{"formula": "copper (Cu)", "sg": "Fm-3m, #225", "case": "under (001)[100] shear, all other stress components relaxed", "xc": "PBEsol", "remark": "the same calculation in r2SCAN missed its lab check", "theoretical shear strength at the first true-stress peak [GPa]": 7.12}
{"formula": "lithium tantalate (LiTaO3)", "sg": "R3c, #161", "case": "LiNbO3 structure, sheared on the (01-12) plane in the [01-1-1] direction, all other stresses zero", "xc": "PBEsol", "remark": "the same calculation in r2SCAN missed its lab check; the crystal gives way abruptly", "theoretical shear strength at the first true-stress peak [GPa]": 9.87}